First-principles data

Formula; Case; Functional; Remark; ETS − EIS, with the reactants adsorbed separately as the initial state [eV]
reaction IrCp(CO)2* + O* → Ir(CO)2* + cyclo[CH(O)CHCHCHCH]* on Ir(211) precovered with 7.7 O per nm²; 1.82 nm² cell; rev-vdW-DF2; "this method missed its lab check on clean surfaces' barriers; an adsorbed state may be short-lived; a lower path, on which other bonds change too, may exist; only an estimate, as no saddle converged"; 2.44
reaction Rh(Me-amd)(CO)2* + O* → Rh(Me-amd)(CO)* + CO2* on Rh(111) precovered with 10.2 O per nm²; 1.57 nm² cell, Me-amd: N,N'-dimethylacetamidinate; rev-vdW-DF2; "this method missed its lab check on clean surfaces' barriers; the barrier may be too high, as the path starts above the reactants' lowest state; the barrier may be too low, as DFT didn't follow the whole path; a lower path may have been missed; DFT didn't follow the whole path"; 1.39
reaction of adsorbed MoO2F2 with adsorbed Zn to give adsorbed MoO2F and adsorbed ZnF on Mo(110) pre-covered with 14.3 Zn atoms per nm²; 1.12 nm² cell; rev-vdW-DF2; "this method missed its lab check on clean surfaces' barriers; the barrier may be too low, as DFT didn't follow the whole path; only an estimate, as no saddle converged"; 0.33
ZrCl2* + H* → ZrCl* + HCl* on Al-terminated D0₂₃-ZrAl3(110); -; r2SCAN+rVV10//rev-vdW-DF2; "the same calculation in rev-vdW-DF2 missed its lab check; a lower minimum lies just before the saddle"; 2.09